Simulation summary

amorphous InGaZnO4 of low density (5.24 g/cm³), O atom (neighbours Ga at 1.85 Å (which has 4 O), In at 2.06 Å (4 O), In at 2.10 Å (4 O); 2.82 Å from the defect) at an O vacancy holding one H (charge -1; as H on metal; the missing O was bonded to 1 In and 2 Zn; nearest metals In at 1.7 Å, Zn at 1.8 Å, Zn at 1.9 Å, Zn at 2.5 Å and Zn at 3.2 Å) | LAK ΔSCF on r²SCAN geometries (remark: not checked against measurements; a learned potential made the glass; metals trap two of the electrons, and in HSE06 such forms are almost never as stable as charge +1; without the cell's charged background, about 0.2 eV higher per unit of positive charge) | O 1s XPS binding energy shift vs. the mean over O atoms in the defect-free film: 0.27 eV